First-principles data

Ba2NbO3N (space group Immm) by r²SCAN => ΔE_f -2.61 eV atom⁻¹
Sc3Ni2Zn (space group P4/mmm) by r²SCAN => ΔE_f -0.45 eV atom⁻¹
Ca5Ag4 (space group P2_1/c) by r²SCAN => ΔE_f -0.27 eV atom⁻¹
PuNi3 (space group R-3m) by r²SCAN => ΔE_f -0.25 eV atom⁻¹
Y3Cu2Sn4 (space group C2/m) by r²SCAN => ΔE_f -0.57 eV atom⁻¹
LiLu2IrO6 (space group P21/c) by r²SCAN => ΔE_f -2.56 eV atom⁻¹
Y4As3S (space group I4/mmm) by r²SCAN => ΔE_f -1.97 eV atom⁻¹
TiNbMn (space group Imma) by r²SCAN => ΔE_f 0.06 eV atom⁻¹
La8PtGe5 (space group I-4) by r²SCAN => ΔE_f -0.97 eV atom⁻¹
Sr2NiIr3Si4 (space group P-4m2) by r²SCAN => ΔE_f -0.77 eV atom⁻¹
Ag2UO2F4 (space group C2/m) by r²SCAN => ΔE_f -2.43 eV atom⁻¹
HfTiSn (space group P4/nmm) by r²SCAN => ΔE_f -0.41 eV atom⁻¹